First-principles data

r²SCAN predicts that Ce2Pd3Ge5 [Ibam] has a ΔH_f of -0.78 eV/atom.
r2SCAN+rVV10 gives Cs3SmEr2Se6 [C2/m] a ΔH_f of -2.03 eV/atom.
r²SCAN predicts that ReTc2N [P-6m2] has a ΔH_f of -0.23 eV/atom.
r²SCAN predicts that LaMg9Ni3 [C2/m] has a ΔH_f of -0.07 eV/atom.